DFT results

r2SCAN+rVV10 gives the (0001) surface of 2H-WS2 in P63/mmc an E<sub>surf</sub> of 0.19 J m-2.